DFT results

Compound; Space group; Theory; Remark; Energy relative to the composition-weighted average of YAgS2 and YAuS2 in their P2/m forms [meV per atom]
Y2AgAuS4; Pm; HSE06; doubtful: the cell and its end members may not have kept one structure; 2.393